Simulation summary

| crystal | space group | method | intrinsic charge-carrier density (n_i, 300 K) [cm⁻³] | intrinsic charge-carrier density (n_i, 600 K) [cm⁻³] | intrinsic charge-carrier density (n_i, 900 K) [cm⁻³] |
|---|---|---|---|---|---|
| SrAu2P4 | Fddd | HSE06 + SOC | 4.8e+15 | 1.1e+18 | 8.6e+18 |